Relaxed structures from a DFT study of interstitial Na at the perfect screw dislocation in Ge (Fd-3m)

They can include metastable forms and reference structures, such as a clean host or a free molecule. Learned potentials proposed many of the starting structures, and made any amorphous part.

The host after the guest has left (Ge576), relaxed in r2SCAN:
576
Lattice="21.2816 -19.7002 2.0054 20.7081 19.7002 -2.014 0 0 16.0607" pbc="T T T"
Ge 30.186 10.206 -0.923
Ge 13.866 6.899 -0.661
Ge 27.84 7.021 -0.712
Ge 13.87 9.357 -0.732
Ge 27.837 9.472 -0.727
Ge 16.189 10.195 -0.589
Ge 16.191 12.653 -0.57
Ge 25.482 13.594 -0.59
Ge 18.55 6.131 -0.482
Ge 25.527 6.186 -0.514
Ge 20.863 6.978 -0.46
Ge 20.852 9.438 -0.516
Ge 23.168 10.285 -0.546
Ge 23.163 12.747 -0.511
Ge 18.505 13.494 -0.488
Ge 25.569 3.729 -0.356
Ge 18.487 15.951 -0.372
Ge 23.25 2.885 -0.28
Ge 18.581 3.673 -0.332
Ge 20.79 16.814 -0.336
Ge 20.737 19.269 -0.097
Ge 16.449 0.371 -0.028
Ge 14.192 -0.485 0.052
Ge 5.846 0.473 0.072
Ge 36.273 3.608 0.23
Ge 30.101 0.558 0.345
Ge 25.757 -3.667 0.412
Ge 14.115 -2.95 0.377
Ge 5.722 2.921 0.352
Ge 34.09 2.585 0.545
Ge 28.077 -2.821 0.553
Ge 8.053 3.668 0.617
Ge 11.835 -3.886 0.675
Ge 8.048 6.147 0.723
Ge 11.824 -6.307 0.762
Ge 30.46 -6.979 0.862
Ge 10.359 9.416 1.004
Ge 31.372 9.367 1.046
Ge 9.479 -7.016 1.127
Ge 10.361 6.949 1.086
Ge 31.367 6.87 1.068
Ge 32.775 -6.184 1.209
Ge 12.695 10.187 1.229
Ge 32.784 -3.708 1.298
Ge 28.982 6.281 1.304
Ge 26.67 10.291 1.32
Ge 7.063 -2.769 1.443
Ge 12.755 2.792 1.403
Ge 29.041 3.869 1.429
Ge 15.05 6.101 1.398
Ge 17.362 9.393 1.439
Ge 24.344 9.469 1.444
Ge 26.67 12.759 1.363
Ge 15.019 13.457 1.433
Ge 35.16 -3.084 1.496
Ge 17.369 6.935 1.498
Ge 24.351 7.009 1.492
Ge 19.677 10.237 1.489
Ge 19.669 12.694 1.52
Ge 21.982 13.542 1.519
Ge 4.75 -3.639 1.56
Ge 15.071 3.639 1.553
Ge 22.037 6.161 1.556
Ge 21.954 15.998 1.646
Ge 35.098 -0.685 1.723
Ge 10.759 -0.572 1.672
Ge 19.755 2.847 1.709
Ge 26.745 2.91 1.663
Ge 22.057 3.7 1.694
Ge 37.363 0.335 1.886
Ge 26.651 0.445 1.943
Ge 17.541 -0.464 2.041
Ge 24.387 -0.404 2.013
Ge 2.307 0.435 1.962
Ge 12.975 0.364 1.964
Ge 19.842 0.393 1.99
Ge 6.979 -0.336 2.105
Ge 20.128 -16.853 2.173
Ge 22.407 -15.987 2.238
Ge 37.469 2.802 2.17
Ge 22.241 -3.706 2.306
Ge 17.594 -2.923 2.281
Ge 22.334 -13.53 2.411
Ge 19.956 -7.009 2.438
Ge 22.271 -6.163 2.448
Ge 15.287 -3.769 2.387
Ge 24.549 -2.851 2.353
Ge 4.556 3.739 2.368
Ge 17.66 -12.777 2.471
Ge 24.644 -12.687 2.495
Ge 17.65 -10.316 2.529
Ge 24.638 -10.227 2.536
Ge 19.968 -9.468 2.479
Ge 15.298 -6.228 2.528
Ge 15.343 -13.64 2.572
Ge 26.957 -6.925 2.617
Ge 10.626 -2.895 2.618
Ge 26.954 -9.383 2.678
Ge 29.307 -3.653 2.684
Ge 12.977 -9.514 2.755
Ge 12.983 -7.06 2.756
Ge 29.293 -6.128 2.806
Ge 9.206 3.005 2.753
Ge 9.109 0.596 3.04
Ge 30.093 0.629 2.987
Ge 34.034 2.576 3.118
Ge 32.48 6.131 3.146
Ge 30.155 10.29 3.062
Ge 33.98 -7.059 3.22
Ge 8.293 -6.123 3.181
Ge 11.551 6.11 3.166
Ge 8.314 -3.65 3.285
Ge 31.621 -2.894 3.323
Ge 11.556 3.639 3.312
Ge 13.864 9.394 3.292
Ge 27.83 9.491 3.315
Ge 13.873 6.927 3.363
Ge 27.82 7.033 3.36
Ge 16.192 10.201 3.431
Ge 25.483 13.577 3.408
Ge 30.036 3.018 3.491
Ge 18.546 6.121 3.53
Ge 25.505 6.198 3.504
Ge 20.86 6.969 3.549
Ge 20.853 9.428 3.495
Ge 23.17 10.273 3.464
Ge 16.185 12.658 3.453
Ge 23.166 12.733 3.499
Ge 18.498 13.506 3.533
Ge 36.296 -3.791 3.555
Ge 3.548 -2.839 3.625
Ge 16.265 2.81 3.62
Ge 25.511 3.739 3.628
Ge 38.6 -2.934 3.654
Ge 34.036 0.216 3.735
Ge 23.215 2.883 3.724
Ge 18.576 3.661 3.677
Ge 18.477 15.966 3.652
Ge 20.783 16.817 3.687
Ge 38.563 -0.476 3.863
Ge 27.973 -0.344 3.903
Ge 40.858 0.388 3.945
Ge 3.388 -0.395 3.965
Ge 21.005 -0.434 4.029
Ge 16.312 0.364 3.993
Ge 23.286 0.429 4.005
Ge 20.705 19.271 3.951
Ge 13.993 -0.497 4.1
Ge 5.644 0.459 4.055
Ge 36.109 3.582 4.088
Ge 32.247 3.835 4.115
Ge 23.539 -16.813 4.243
Ge 19.016 -16.034 4.219
Ge 31.786 -0.567 4.248
Ge 18.763 -3.745 4.305
Ge 21.069 -2.889 4.281
Ge 18.856 -13.582 4.439
Ge 21.164 -12.723 4.434
Ge 18.785 -6.205 4.439
Ge 25.747 -3.645 4.427
Ge 14.114 -2.945 4.39
Ge 5.721 2.921 4.374
Ge 25.812 -13.505 4.507
Ge 21.148 -10.264 4.486
Ge 23.465 -9.42 4.529
Ge 16.469 -7.049 4.522
Ge 23.455 -6.959 4.481
Ge 28.065 -2.783 4.548
Ge 16.464 -9.513 4.554
Ge 25.775 -6.112 4.579
Ge 11.78 -3.691 4.649
Ge 14.115 -12.825 4.656
Ge 28.132 -12.689 4.686
Ge 14.142 -10.358 4.708
Ge 28.13 -10.231 4.703
Ge 7.999 3.858 4.675
Ge 11.777 -6.169 4.76
Ge 8.004 6.278 4.755
Ge 30.464 -6.984 4.884
Ge 30.458 -9.446 4.958
Ge 10.365 9.428 5.019
Ge 9.456 -6.95 5.129
Ge 10.358 6.967 5.094
Ge 31.269 7.139 5.07
Ge 31.303 9.557 5.06
Ge 32.818 -6.292 5.21
Ge 32.82 -3.868 5.276
Ge 28.988 6.19 5.343
Ge 12.693 10.213 5.272
Ge 26.648 10.325 5.339
Ge 7.078 -2.816 5.42
Ge 12.77 2.754 5.45
Ge 15.052 6.084 5.411
Ge 26.653 12.778 5.386
Ge 15.008 13.498 5.437
Ge 35.093 -2.914 5.529
Ge 28.826 3.706 5.502
Ge 17.373 6.925 5.514
Ge 24.335 7.01 5.513
Ge 17.366 9.386 5.451
Ge 24.338 9.47 5.463
Ge 19.684 10.232 5.501
Ge 19.678 12.693 5.528
Ge 21.994 13.542 5.529
Ge 4.76 -3.663 5.558
Ge 15.085 3.617 5.573
Ge 22.025 6.164 5.573
Ge 9.082 0.548 5.681
Ge 19.75 2.848 5.723
Ge 26.56 2.914 5.697
Ge 22.051 3.707 5.712
Ge 21.97 16.003 5.654
Ge 35.181 -0.427 5.79
Ge 37.457 0.357 5.918
Ge 26.814 0.468 5.927
Ge 17.539 -0.464 6.005
Ge 6.865 -0.387 5.967
Ge 24.502 -0.403 6.023
Ge 2.297 0.431 6.033
Ge 19.822 0.394 5.978
Ge 12.86 0.32 6.13
Ge 20.082 -16.858 6.236
Ge 37.183 2.796 6.169
Ge 22.379 -16.001 6.282
Ge 22.243 -3.702 6.326
Ge 17.59 -2.918 6.286
Ge 22.335 -13.541 6.429
Ge 15.285 -3.765 6.403
Ge 24.555 -2.848 6.38
Ge 4.553 3.738 6.385
Ge 17.647 -12.79 6.476
Ge 24.647 -12.695 6.513
Ge 17.641 -10.323 6.537
Ge 19.96 -9.472 6.493
Ge 19.955 -7.011 6.456
Ge 15.301 -6.221 6.532
Ge 22.272 -6.162 6.465
Ge 15.327 -13.661 6.565
Ge 24.635 -10.236 6.552
Ge 26.951 -6.953 6.625
Ge 9.212 2.872 6.619
Ge 12.961 -9.486 6.74
Ge 26.96 -9.419 6.688
Ge 12.978 -7.029 6.717
Ge 29.269 -3.659 6.678
Ge 32.237 3.886 6.688
Ge 29.273 -6.131 6.817
Ge 10.63 -3.024 6.783
Ge 31.722 -0.585 6.889
Ge 32.445 6.29 7.001
Ge 10.73 -0.614 7.063
Ge 30.136 10.324 7.125
Ge 8.273 -6.117 7.214
Ge 31.617 -2.999 7.199
Ge 11.532 6.106 7.172
Ge 33.972 -7.027 7.282
Ge 8.277 -3.651 7.336
Ge 11.52 3.632 7.294
Ge 27.795 7.06 7.335
Ge 13.872 9.361 7.296
Ge 27.813 9.509 7.314
Ge 13.87 6.901 7.368
Ge 16.189 10.203 7.432
Ge 16.187 12.667 7.445
Ge 25.488 13.592 7.44
Ge 36.266 -3.735 7.541
Ge 30.069 2.965 7.484
Ge 18.556 6.126 7.549
Ge 25.493 6.202 7.524
Ge 20.859 9.434 7.515
Ge 23.174 10.282 7.485
Ge 23.17 12.743 7.519
Ge 18.504 13.502 7.537
Ge 3.575 -2.846 7.628
Ge 16.287 2.819 7.649
Ge 20.867 6.975 7.573
Ge 18.483 15.961 7.649
Ge 38.58 -2.913 7.675
Ge 18.591 3.67 7.701
Ge 25.46 3.746 7.701
Ge 20.79 16.816 7.687
Ge 33.851 0.37 7.752
Ge 23.179 2.885 7.763
Ge 38.527 -0.458 7.936
Ge 20.732 19.273 7.922
Ge 3.533 -0.397 7.983
Ge 20.979 -0.432 8.022
Ge 16.454 0.373 8.002
Ge 23.276 0.427 7.978
Ge 40.812 0.398 7.983
Ge 14.197 -0.48 8.082
Ge 27.862 -0.371 8.053
Ge 5.85 0.469 8.1
Ge 18.812 -16.034 8.228
Ge 23.53 -16.812 8.277
Ge 18.756 -3.736 8.316
Ge 21.061 -2.886 8.294
Ge 30.078 0.593 8.308
Ge 36.029 3.629 8.286
Ge 18.834 -13.58 8.449
Ge 21.151 -12.732 8.442
Ge 25.753 -3.665 8.445
Ge 14.119 -2.942 8.407
Ge 33.686 2.814 8.353
Ge 5.731 2.917 8.383
Ge 25.814 -13.505 8.533
Ge 21.138 -10.273 8.497
Ge 23.457 -9.428 8.542
Ge 16.465 -7.039 8.534
Ge 23.451 -6.968 8.496
Ge 18.78 -6.196 8.453
Ge 14.119 -12.786 8.641
Ge 16.468 -9.499 8.562
Ge 25.771 -6.128 8.591
Ge 28.07 -2.808 8.59
Ge 8.06 3.668 8.647
Ge 14.14 -10.315 8.708
Ge 28.127 -10.214 8.749
Ge 11.839 -3.874 8.707
Ge 28.126 -12.667 8.754
Ge 11.822 -6.292 8.795
Ge 8.051 6.147 8.753
Ge 30.462 -6.971 8.893
Ge 30.464 -9.439 8.975
Ge 10.361 9.418 9.033
Ge 10.364 6.95 9.115
Ge 31.307 7.06 9.07
Ge 31.336 9.5 9.072
Ge 9.455 -6.934 9.168
Ge 32.774 -6.16 9.239
Ge 32.768 -3.676 9.33
Ge 28.963 6.312 9.33
Ge 12.697 10.194 9.255
Ge 12.762 2.794 9.433
Ge 28.92 3.893 9.445
Ge 15.053 6.102 9.427
Ge 26.663 10.306 9.369
Ge 26.668 12.772 9.406
Ge 15.016 13.478 9.436
Ge 7.072 -2.777 9.473
Ge 17.373 6.933 9.524
Ge 24.344 7.016 9.541
Ge 17.365 9.391 9.457
Ge 24.341 9.475 9.487
Ge 19.68 10.236 9.516
Ge 19.673 12.694 9.542
Ge 21.986 13.541 9.545
Ge 4.757 -3.641 9.588
Ge 35.099 -2.914 9.555
Ge 15.078 3.64 9.584
Ge 22.033 6.163 9.598
Ge 10.764 -0.569 9.705
Ge 26.665 2.927 9.69
Ge 21.959 15.998 9.667
Ge 34.975 -0.454 9.808
Ge 19.75 2.848 9.758
Ge 22.046 3.704 9.757
Ge 37.305 0.372 9.945
Ge 24.378 -0.403 10.043
Ge 2.304 0.434 9.984
Ge 12.98 0.366 9.996
Ge 19.845 0.394 10.027
Ge 26.634 0.458 9.973
Ge 17.544 -0.462 10.074
Ge 6.986 -0.341 10.132
Ge 19.999 -16.846 10.219
Ge 22.322 -15.991 10.277
Ge 22.237 -3.706 10.337
Ge 17.597 -2.919 10.312
Ge 37.223 2.823 10.259
Ge 22.318 -13.534 10.443
Ge 15.29 -3.762 10.416
Ge 24.542 -2.85 10.384
Ge 4.55 3.737 10.385
Ge 17.648 -12.774 10.484
Ge 24.634 -12.692 10.526
Ge 19.962 -9.469 10.506
Ge 19.954 -7.009 10.467
Ge 22.268 -6.164 10.478
Ge 15.324 -13.611 10.579
Ge 17.643 -10.312 10.55
Ge 24.631 -10.231 10.566
Ge 26.955 -6.926 10.647
Ge 15.303 -6.219 10.556
Ge 26.949 -9.385 10.708
Ge 29.311 -3.653 10.72
Ge 10.628 -2.891 10.655
Ge 32.534 3.645 10.68
Ge 12.981 -9.499 10.783
Ge 12.99 -7.048 10.783
Ge 29.293 -6.127 10.837
Ge 9.215 3.006 10.78
Ge 32.54 6.112 10.925
Ge 30.102 0.602 10.967
Ge 9.112 0.597 11.07
Ge 30.165 10.286 11.138
Ge 33.98 -7.051 11.243
Ge 8.291 -6.105 11.245
Ge 11.552 6.11 11.195
Ge 8.314 -3.637 11.336
Ge 30.195 3.007 11.309
Ge 11.562 3.639 11.341
Ge 13.864 9.394 11.317
Ge 31.623 -2.885 11.369
Ge 13.874 6.929 11.39
Ge 27.832 7.037 11.399
Ge 27.833 9.495 11.359
Ge 16.194 10.197 11.443
Ge 25.479 13.582 11.448
Ge 36.291 -3.764 11.546
Ge 25.516 6.202 11.547
Ge 20.85 9.431 11.529
Ge 23.166 10.278 11.504
Ge 16.191 12.65 11.452
Ge 23.162 12.737 11.534
Ge 18.544 6.125 11.564
Ge 20.858 6.972 11.588
Ge 18.501 13.504 11.551
Ge 38.601 -2.921 11.673
Ge 3.553 -2.841 11.65
Ge 16.263 2.811 11.658
Ge 18.572 3.665 11.721
Ge 25.536 3.744 11.699
Ge 18.486 15.963 11.664
Ge 20.79 16.817 11.705
Ge 23.235 2.888 11.782
Ge 38.563 -0.463 11.885
Ge 27.979 -0.342 11.916
Ge 3.393 -0.396 11.984
Ge 16.313 0.364 12.026
Ge 23.295 0.432 12.043
Ge 33.976 0.367 11.978
Ge 40.861 0.394 11.962
Ge 20.721 19.271 11.964
Ge 13.995 -0.497 12.133
Ge 21.011 -0.429 12.065
Ge 5.65 0.453 12.079
Ge 23.526 -16.811 12.25
Ge 18.843 -16.033 12.274
Ge 18.766 -3.74 12.336
Ge 21.072 -2.884 12.314
Ge 31.762 -0.564 12.326
Ge 14.116 -2.946 12.422
Ge 5.728 2.918 12.388
Ge 36.079 3.637 12.369
Ge 18.827 -13.574 12.467
Ge 25.81 -13.507 12.535
Ge 21.146 -12.728 12.462
Ge 21.139 -10.267 12.515
Ge 23.453 -6.96 12.511
Ge 18.79 -6.198 12.47
Ge 25.747 -3.646 12.456
Ge 16.478 -9.499 12.58
Ge 23.458 -9.423 12.559
Ge 16.476 -7.039 12.55
Ge 25.773 -6.114 12.608
Ge 28.064 -2.781 12.572
Ge 33.765 2.786 12.612
Ge 14.161 -12.797 12.659
Ge 28.131 -12.69 12.715
Ge 14.162 -10.341 12.734
Ge 28.13 -10.233 12.731
Ge 11.783 -3.693 12.682
Ge 8.002 3.857 12.696
Ge 11.782 -6.173 12.796
Ge 8.004 6.276 12.783
Ge 30.467 -6.989 12.913
Ge 30.458 -9.45 12.987
Ge 31.374 6.914 13.041
Ge 10.364 9.424 13.049
Ge 10.358 6.963 13.123
Ge 31.365 9.393 13.062
Ge 9.463 -6.952 13.192
Ge 32.822 -6.299 13.24
Ge 32.838 -3.878 13.306
Ge 29.045 6.147 13.344
Ge 12.693 10.203 13.301
Ge 15.048 6.086 13.441
Ge 26.653 10.32 13.379
Ge 26.653 12.775 13.423
Ge 7.076 -2.817 13.465
Ge 12.765 2.753 13.482
Ge 29.086 3.67 13.478
Ge 17.366 6.931 13.543
Ge 17.36 9.393 13.479
Ge 24.34 9.47 13.5
Ge 19.678 10.236 13.531
Ge 15.032 13.434 13.456
Ge 4.755 -3.659 13.594
Ge 35.137 -2.981 13.561
Ge 15.077 3.618 13.605
Ge 22.032 6.165 13.609
Ge 24.345 7.009 13.552
Ge 19.673 12.696 13.556
Ge 21.987 13.547 13.56
Ge 9.079 0.546 13.711
Ge 26.742 2.915 13.698
Ge 21.964 16.007 13.684
Ge 35.247 -0.531 13.835
Ge 19.757 2.851 13.764
Ge 22.064 3.707 13.759
Ge 17.54 -0.465 14.038
Ge 6.862 -0.387 14.003
Ge 19.823 0.395 14.013
Ge 37.492 0.352 13.953
Ge 26.852 0.464 13.956
Ge 24.527 -0.394 14.054
Ge 2.309 0.431 14.051
Ge 20.078 -16.849 14.22
Ge 12.857 0.318 14.16
Ge 37.384 2.806 14.23
Ge 22.377 -15.996 14.28
Ge 17.589 -2.92 14.318
Ge 15.285 -3.771 14.436
Ge 22.251 -3.695 14.356
Ge 24.564 -2.842 14.409
Ge 4.566 3.738 14.395
Ge 22.33 -13.538 14.454
Ge 17.659 -12.764 14.511
Ge 24.645 -12.693 14.54
Ge 19.969 -9.461 14.526
Ge 19.961 -7.001 14.487
Ge 22.278 -6.155 14.496
Ge 15.341 -13.606 14.622
Ge 17.651 -10.304 14.572
Ge 24.635 -10.235 14.58
Ge 15.302 -6.23 14.565
Ge 9.205 2.871 14.648
Ge 26.961 -9.419 14.716
Ge 26.954 -6.952 14.654
Ge 29.284 -3.659 14.703
Ge 12.98 -9.511 14.77
Ge 12.98 -7.049 14.75
Ge 29.278 -6.132 14.844
Ge 10.628 -3.028 14.815
Ge 32.592 3.582 14.938
Ge 31.763 -0.593 14.985
Ge 32.551 6.066 15.004
Ge 10.727 -0.617 15.092
Ge 31.64 -3.012 15.233
Ge 11.529 6.105 15.203
Ge 33.977 -7.042 15.311
Ge 8.278 -6.132 15.266
Ge 11.513 3.631 15.325
Ge 8.277 -3.659 15.382
Ge 36.32 -3.828 15.544
Ge 30.246 2.888 15.533
Ge 38.607 -2.938 15.698
Ge 3.569 -2.841 15.661
Ge 16.278 2.818 15.678
Ge 33.984 0.23 15.8
Ge 38.579 -0.486 15.951
Ge 3.53 -0.393 16.014
Ge 23.292 0.427 16.006
Ge 40.854 0.389 16.004
Ge 20.988 -0.429 16.051
Ge 27.883 -0.388 16.088
Ge 23.55 -16.81 16.274
Ge 18.951 -16.023 16.267
Ge 18.759 -3.735 16.348
Ge 21.066 -2.883 16.325
Ge 18.849 -13.571 16.484
Ge 21.161 -12.723 16.475
Ge 21.147 -10.266 16.53
Ge 23.455 -6.965 16.527
Ge 18.782 -6.195 16.485
Ge 25.816 -13.505 16.558
Ge 16.475 -9.502 16.602
Ge 23.463 -9.423 16.573
Ge 16.467 -7.042 16.569
Ge 25.775 -6.129 16.62
Ge 14.156 -12.793 16.693
Ge 28.126 -12.669 16.782
Ge 14.149 -10.323 16.754
Ge 28.126 -10.216 16.778
Ge 30.462 -9.445 17.004
